[DFT (r2SCAN)] silicon solute at the Σ3[1-10](111) symmetrical tilt grain boundary in body-centered cubic molybdenum, energetically preferred site, 0.69 nm² of boundary area per solute atom: shortest Si-Mo distance from the solute = 2.43 Å, Bader charge of the Si solute = -0.66 e, Voronoi volume of the Si solute = 14.7 Å³
[DFT (r2SCAN)] Si at the Mo(110)/TiN(111) coincidence interface with Ti-terminated TiN, site of lowest segregation energy, one solute atom per 0.98 nm², near-coincidence match of 14:13 surface cells, in-plane rotation 0.8°, misfit accommodated by straining TiN 0.2% and -2.7% (remark: an idealized interface, with no sites tried inside the TiN): shortest Si-Mo distance from the solute = 2.65 Å, shortest Si-Ti distance from the solute = 2.72 Å, shortest Si-N distance from the solute = 3.58 Å, Bader charge of the Si solute = -0.84 e, Hirshfeld magnetic moment of the Si solute = 0.00 μB, Voronoi volume of the Si solute = 15.9 Å³